Simulation summary

Calculations on an In atom (bonded to 5 O; to 4 O without the defect; 2.72 Å from the defect) at interstitial H (charge -1; as a hydroxyl; nearest metals Zn at 2.4 Å, In at 2.7 Å, Ga at 3.0 Å, Zn at 3.4 Å and Zn at 4.0 Å) in low-density a-InGaZnO₄ (ρ = 4.75 g/cm³) with LAK on r²SCAN geometries (remark: such values missed their lab check, which had only other elements; a learned potential made the glass; metals trap two of the electrons, and in HSE06 such forms are almost never as stable as charge +1; includes a lasting rearrangement of the glass) yield a ¹¹⁵In NMR quadrupolar coupling parameter C_Q of -156 MHz.
With DFT-r2SCAN, we obtain for an In atom (bonded to 5 O; to 6 O without the defect; 2.40 Å from the defect) at an O vacancy (charge +2; the missing O was bonded to 3 In; nearest metals In at 2.4 Å, In at 2.6 Å, In at 2.9 Å, In at 2.9 Å and Zn at 3.2 Å) in In-Ga-Zn oxide (amorphous, 10:1:1 metal atomic ratio) (remark: such values missed their lab check, which had only other elements; a learned potential made the glass) a ¹¹⁵In NMR quadrupolar coupling parameter C_Q of -185 MHz and an EFG asymmetry parameter η of 0.46.
With HSE06 on r²SCAN geometries, we obtain for an In atom (bonded to 5 O; to 6 O without the defect; 3.25 Å from the defect) at interstitial H (charge -1; as H on metal; nearest metals In at 1.7 Å, In at 2.1 Å, Zn at 2.5 Å, In at 3.2 Å and In at 3.4 Å) in amorphous In-Ga-Zn oxide (In:Ga:Zn = 2:1:1) (remark: such values missed their lab check, which had only other elements; a learned potential made the glass; usually not the lowest form at this charge; includes a lasting rearrangement of the glass) a ¹¹⁵In NMR quadrupolar coupling parameter C_Q of -117 MHz.
Calculations on an In atom (bonded to 5 O; 3.95 Å from the defect) at an O vacancy (charge +2; the missing O was bonded to 1 In, 1 Ga and 2 Zn; nearest metals Zn at 1.8 Å, In at 2.1 Å, Zn at 2.5 Å, Ga at 2.7 Å and Zn at 3.1 Å) in In-Ga-Zn oxide (amorphous, 2:1:3 metal atomic ratio) with DFT-r2SCAN (remark: such values missed their lab check, which had only other elements; a learned potential made the glass; includes a lasting rearrangement of the glass) yield a ¹¹⁵In NMR quadrupolar coupling parameter C_Q of -107 MHz and an EFG asymmetry parameter η of 0.72.
With HSE06 on r²SCAN geometries, we obtain for an In atom (with a share of the trapped electrons; neighbours O at 2.11, 2.15, 2.42 and 2.63 Å; nearest metal Zn at 2.56 Å; 1.63 Å from the defect) at an O vacancy (charge 0; the missing O was bonded to 1 In and 3 Zn; nearest metals In at 1.6 Å, Zn at 1.8 Å, Zn at 2.3 Å, Zn at 2.4 Å and Ga at 3.6 Å) in In-Ga-Zn oxide (amorphous, 1:1:2 metal atomic ratio) (remark: such values missed their lab check, which had only other elements; a learned potential made the glass; the sign means little, as η is near 1) a ¹¹⁵In NMR quadrupolar coupling parameter C_Q of 359 MHz and an EFG asymmetry parameter η of 0.94.
Calculations on an In atom (bonded to 6 O; 2.85 Å from the defect) at an O vacancy (charge +2; the missing O was bonded to 2 In and 2 Zn; nearest metals In at 1.8 Å, Zn at 2.2 Å, Zn at 2.5 Å, In at 2.9 Å and Zn at 3.2 Å) in amorphous In-Zn oxide (In:Zn = 1:5) with HSE06 on r²SCAN geometries (remark: such values missed their lab check, which had only other elements; a learned potential made the glass) yield a ¹¹⁵In NMR quadrupolar coupling parameter C_Q of 190 MHz.
Calculations on an In atom (bonded to 6 O; 3.55 Å from the defect) at an O vacancy holding one H (charge +1; as H on metal; the missing O was bonded to 3 In and 1 Zn; nearest metals Zn at 1.7 Å, In at 2.2 Å, In at 2.5 Å, In at 2.6 Å and In at 3.4 Å) in In-Ga-Zn oxide (amorphous, 3:1:2 metal atomic ratio) with LAK on r²SCAN geometries (remark: such values missed their lab check, which had only other elements; a learned potential made the glass; includes a lasting rearrangement of the glass) yield a ¹¹⁵In NMR quadrupolar coupling parameter C_Q of -84 MHz.
With DFT-r2SCAN, we obtain for an In atom (bonded to 5 O; 3.02 Å from the defect) at an O vacancy holding two H (charge 0; as two H on metals; the missing O was bonded to 4 In; nearest metals In at 2.0 Å, In at 2.1 Å, In at 2.9 Å, In at 3.2 Å and In at 3.6 Å) in In₂O₃ (amorphous) (remark: such values missed their lab check, which had only other elements; a learned potential made the glass; the structure isn't a minimum in HSE06; the sign means little, as η is near 1) a ¹¹⁵In NMR quadrupolar coupling parameter C_Q of 298 MHz and an EFG asymmetry parameter η of 0.99.
With HSE06 on r²SCAN geometries, we obtain for an In atom (bonded to 5 O at 2.05 to 2.30 Å) in amorphous In-Ga-Zn oxide (In:Ga:Zn = 2:2:1) (defect-free, quenched sample 5) (remark: such values missed their lab check, which had only other elements; a learned potential made the glass) a ¹¹⁵In NMR quadrupolar coupling parameter C_Q of -176 MHz.
With LAK on r²SCAN geometries, we obtain for an In atom (bonded to 5 O; 3.85 Å from the defect) at an O vacancy holding one H (charge -1; as H on metal; the missing O was bonded to 4 In; nearest metals Ga at 1.6 Å, In at 2.2 Å, In at 2.3 Å, In at 2.6 Å and In at 3.7 Å) in In-Ga-O in the amorphous phase (In:Ga at. ratio 3:1) (remark: such values missed their lab check, which had only other elements; a learned potential made the glass; it may ionize in a larger cell; metals trap two of the electrons, and in HSE06 such forms are almost never as stable as charge +1; the sign means little, as η is near 1) a ¹¹⁵In NMR quadrupolar coupling parameter C_Q of -230 MHz.
With r²SCAN with semicore states, we obtain for an In atom (bonded to 5 O at 2.05 to 2.27 Å) in In-Ga-O in the amorphous phase (In:Ga at. ratio 1:2) (pristine structure from quench run 2) (remark: such values missed their lab check, which had only other elements; a learned potential made the glass) a ¹¹⁵In NMR quadrupolar coupling parameter C_Q of -323 MHz.
With DFT-r2SCAN, we obtain for an In atom (with a share of the trapped electrons; neighbours O at 2.07, 2.16, 2.19 and 2.23 Å; nearest metal In at 2.94 Å; 2.0 Å from the defect) at an O vacancy (charge 0; the missing O was bonded to 3 In; nearest metals In at 1.6 Å, In at 2.0 Å, In at 2.2 Å, Ga at 3.0 Å and Zn at 3.2 Å) in amorphous In-Ga-Zn oxide (In:Ga:Zn = 4:2:3) (remark: such values missed their lab check, which had only other elements; a learned potential made the glass; the sign means little, as η is near 1) a ¹¹⁵In NMR quadrupolar coupling parameter C_Q of -87 MHz and an EFG asymmetry parameter η of 0.96.
With LAK on r²SCAN geometries, we obtain for an In atom (bonded to 6 O; 2.62 Å from the defect) at interstitial H (charge -1; as H on metal; nearest metals Zn at 1.7 Å, In at 2.0 Å, In at 2.6 Å, Zn at 3.0 Å and Ga at 3.1 Å) in In-Ga-Zn oxide (amorphous, 5:1:6 metal atomic ratio) (remark: such values missed their lab check, which had only other elements; a learned potential made the glass; usually not the lowest form at this charge) a ¹¹⁵In NMR quadrupolar coupling parameter C_Q of 184 MHz.
Calculations on an In atom (bonded to 6 O; 3.76 Å from the defect) at an O vacancy holding two H (charge +2; as one H on metal and a hydroxyl; the missing O was bonded to 1 In and 2 Ga; nearest metals In at 2.0 Å, Ga at 2.2 Å, Ga at 2.2 Å, Ga at 3.2 Å and In at 3.3 Å) in In-Ga-O in the amorphous phase (In:Ga at. ratio 1:1) with DFT-r2SCAN (remark: such values missed their lab check, which had only other elements; a learned potential made the glass; the structure isn't a minimum in HSE06; the sign means little, as η is near 1) yield a ¹¹⁵In NMR quadrupolar coupling parameter C_Q of 216 MHz and an EFG asymmetry parameter η of 0.91.
Calculations on an In atom (bonded to 5 O; 3.28 Å from the defect) at interstitial H (charge -1; as H on metal; nearest metals In at 1.9 Å, In at 1.9 Å, Zn at 2.7 Å, In at 3.2 Å and In at 3.3 Å) in amorphous In-Ga-Zn oxide (In:Ga:Zn = 3:2:1) with LAK on r²SCAN geometries (remark: such values missed their lab check, which had only other elements; a learned potential made the glass; usually not the lowest form at this charge) yield a ¹¹⁵In NMR quadrupolar coupling parameter C_Q of -99 MHz.
Calculations on an In atom (bonded to 5 O at 2.06 to 2.22 Å) in amorphous In-Ga-Zn oxide (In:Ga:Zn = 4:1:1) (defect-free, quenched sample 3) with DFT-r2SCAN (remark: such values missed their lab check, which had only other elements; a learned potential made the glass) yield a ¹¹⁵In NMR quadrupolar coupling parameter C_Q of -157 MHz and an EFG asymmetry parameter η of 0.48.
Calculations on an In atom (bonded to 4 O and 1 H; to 5 O without the defect; 1.90 Å from the defect) at interstitial H (charge -1; as H on metal; nearest metals In at 1.7 Å, In at 1.9 Å, In at 2.7 Å, In at 2.8 Å and In at 3.4 Å) in In-Zn-O in the amorphous phase (In:Zn at. ratio 1:1) with DFT-r2SCAN (remark: such values missed their lab check, which had only other elements; a learned potential made the glass; usually not the lowest form at this charge) yield a ¹¹⁵In NMR quadrupolar coupling parameter C_Q of 258 MHz and an EFG asymmetry parameter η of 0.52.
Calculations on an In atom (bonded to 6 O; 3.42 Å from the defect) at an O vacancy holding one H (charge -1; as H on metal; the missing O was bonded to 2 In and 1 Ga; nearest metals Ga at 1.9 Å, In at 2.2 Å, In at 2.5 Å, In at 3.5 Å and In at 3.7 Å) in In-Ga-Zn oxide (amorphous, 3:1:1 metal atomic ratio) with DFT-r2SCAN (remark: such values missed their lab check, which had only other elements; a learned potential made the glass; it may ionize in a larger cell; metals trap two of the electrons, and in HSE06 such forms are almost never as stable as charge +1) yield a ¹¹⁵In NMR quadrupolar coupling parameter C_Q of -233 MHz and an EFG asymmetry parameter η of 0.84.
Calculations on an In atom (bonded to 5 O at 2.06 to 2.28 Å) in amorphous In-Ga-Zn oxide (In:Ga:Zn = 5:1:3) (defect-free, quenched sample 3) with DFT-r2SCAN (remark: such values missed their lab check, which had only other elements; a learned potential made the glass) yield a ¹¹⁵In NMR quadrupolar coupling parameter C_Q of -210 MHz and an EFG asymmetry parameter η of 0.72.